tetragonal LiNbO3 (#140) / r2SCAN / net spin moment: 0.00 μB/atom
orthorhombic SrMnSbAs (#62) / r2SCAN / net spin moment: 0.00 μB/atom